[DFT (PBEsol)] La₄Co₃IrGe₄ (I4̄2m, #121): enthalpy of mixing ΔH_mix from the P4/nmm end members LaCoGe and LaIrGe = 5.277 meV atom⁻¹, polycrystalline Poisson's ratio ν (Hill average) = 0.287, polycrystalline longitudinal sound velocity = 3.708 km s⁻¹, polycrystalline transverse sound velocity = 2.028 km s⁻¹, Debye temperature from elastic constants = 247.1 K